According to PBEsol, Ag3Cu3Sn2 [Pm, No. 6] has a lattice constant a of 4.843 Å, a lattice constant b of 4.448 Å, a lattice parameter c of 5.984 Å and an interaxial angle β in the conventional cell of 91.23 deg. At the PBEsol level, the ferroelectric orthorhombic zirconia (100) surface (d_slab = 10.5 Å) shows an electron affinity (EA) of 3.82 eV. As measured, ZrO2 (phase not stated) has an electron affinity of 2.5 eV. According to MACE-MPA-0 (machine-learned potential), boron substituting for silicon (site 3 of 5) in Si5Sn3 [P3m1, No. 156] (1-in-20 replacement) has a substitution energy of 0.81 eV. At the PBE level, WMo2 [Fmmm] shows a lattice constant a of 3.170 Å, a lattice constant b of 4.482 Å, a lattice parameter c of 13.46 Å, a calculated density of 13.05 g cm⁻³, a mean nearest-neighbour distance of 2.743 Å and a minimum interatomic distance of 2.741 Å. At the PBEsol level, MoO6Ta3 [R3, No. 146] shows a formation energy of -2.10 eV per atom. At the PBEsol level, Ir2W [Fd-3m, No. 227] shows a calculated density of 20.65 g cm⁻³, a mean nearest-neighbour distance of 2.674 Å, a lattice constant a of 7.151 Å and an average distance d_avg from Ir to the 6 nearest atoms of 2.528 Å. At the r2SCAN level, Au2Ti [I4/mmm, No. 139] shows an electronic density of states near the Fermi level (within about 0.4 eV) of 0.496 states/eV per atom, a near-EF spin polarization of 42.42 % and a maximum local spin moment of 0.413 μ_B. According to PBE, gamma-germanium nitride [Fd-3m, No. 227] (remark: doubtful: it includes the strain energy of another functional's geometry) has a formation energy of 0.07 eV per atom. Experimentally, Ge3N4 (phase not stated) has a formation enthalpy of -0.0973 eV/atom (298 K). According to PBEsol, S substituting for Br in a sheet of LiO4Br (1 in 4) has a total magnetization of the cell of 1 μ_B and a maximum local spin moment of 0.203 μ_B. At the HSE06 level, the (0001) surface of Li3Bi (lithium bismuthide) [P63/mmc, No. 194] (d_slab = 4.2 Å) shows a theoretical minimum direct band gap of 1.340 eV. According to PBEsol, the (11-20) surface of Sc2In [P63/mmc] (7.6 Å film) (remark: doubtful: it includes the strain energy of another functional's geometry) has a specific surface energy of 1.28 J/m^2. At the PBEsol level, Al2Cu3 [C2/m, No. 12] shows a V/N of 12.5 A^3/atom. At the PBE level, N5Nb2Ti3 [Immm, No. 71] shows an electronic density of states near the Fermi level (within about 0.2 eV) of 0.448 states/eV per atom. At the PBE level, the As2Ga3P (100) surface [Imm2, No. 44] (d_slab = 3.9 Å) (remark: doubtful: it includes the strain energy of another functional's geometry) shows a specific surface energy of 0.48 J/m^2. At the LDA level, neutral antisite lithium on the mercury sublattice in CsCl-type HgLi [Pm-3m, No. 221] (simulation box of 32 atoms) shows an electronic density of states near the Fermi level (within about 0.4 eV) of 0.321 states/eV per atom. According to PBEsol, the AlIn2Sb3 (11-20) surface [P3m1, No. 156] (d_slab = 4.5 Å) has a valence band maximum below the vacuum level of 4.94 eV. According to LDA, the (10-10) surface of RbFeMo2O8 [P-3m1] (9.7 Å film) has an electron affinity (EA) of 4.75 eV. At the PW91 level, HfO2 [Pca21] (remark: doubtful: it includes the strain energy of another functional's geometry) shows a formation energy of -3.64 eV per atom. When HfO2 (monoclinic, P21/c) is measured, the formation enthalpy is -1113 kJ/mol (298 K). According to optB86b-vdW, a two-dimensional (2D) nanosheet of CuO2Sn [P4mm, No. 99] (3 ML) (remark: doubtful: the k-mesh, or the interpolation on it, may be too coarse) has an electronic density of states near the Fermi level (within about 0.2 eV) of 0.387 states/eV per atom. At the PBEsol level, thiospinel nickel cobalt sulfide shows a formation energy of -0.59 eV per atom. According to PBEsol, LiSbTe2 [P-3m1, No. 164] has a lattice constant a of 4.265 Å, a lattice parameter c of 6.970 Å, a calculated density of 5.806 g cm⁻³, a mean nearest-neighbour distance of 2.992 Å and a minimum interatomic distance of 2.967 Å. According to PBE+D3(BJ), a two-dimensional (2D) nanosheet of O1-nickel dioxide [P-3m1, No. 164] (4 ML) (remark: doubtful) has a hole effective mass (harmonic mean over directions) of 2.999 m0. At the r2SCAN level, a (0001)-oriented film of Al (aluminum) (≈12 Å thick, Al → Ge substitution at the outermost Al sites) shows a workfunction of 4.30 eV. At the vdW-DF-cx level, the CNNbTi (11-20) surface [P3m1, No. 156] (d_slab = 7.4 Å) shows an electronic density of states near the Fermi level (within about 0.2 eV) of 0.540 states/eV per atom. At the LDA level, the MgSe2Zn (10-10) surface [P63mc, No. 186] (d_slab = 7.2 Å) shows an electron affinity (EA) of 4.70 eV. According to PET-OMAD-S (machine-learned potential), the NbScSi2 (010) surface [Pmc21, No. 26] (d_slab = 10.4 Å) has a specific surface energy of 1.92 J/m^2. At the MACE-MPA-0 (machine-learned potential) level, indium substituting for silicon in zinc-blende GeSi [F-43m, No. 216] (1-in-27 replacement) shows a substitution energy of 0.80 eV. At the PBEsol level, gallium substituting for silicon (site 1 of 4) in GeSi4 [R-3m, No. 166] (x_Ga = 12.5%) shows a lattice constant a of 3.875 Å, a lattice parameter c of 48.42 Å, an average of the 4 shortest interatomic distances from the doping site of 2.451 Å and a volumetric strain based on volume per atom of 1.742 %. At the PBEsol level, the GePd2Sn (100) surface [Pmn21, No. 31] (d_slab = 7.1 Å) (remark: doubtful) shows an electronic density of states near the Fermi level (within about 0.2 eV) of 0.414 states/eV per atom. At the MEAM (force field) level, the CuPd3 (100) surface [I4/mmm, No. 139] (d_slab = 7.6 Å) shows a specific surface energy of 1.65 J/m^2. According to PET-OMat-S (machine-learned potential), Cd3Ag5Zn8 [Pm-3m] (remark: doubtful: the cell and its end members may not have kept one structure) has a mixing enthalpy with respect to Pm-3m AgZn and Pm-3m CdZn of -5.866 meV per atom. According to optB88-vdW, HfSi4Ti [Amm2, No. 38] has an electronic density of states near the Fermi level (within about 0.2 eV) of 0.232 states/eV per atom.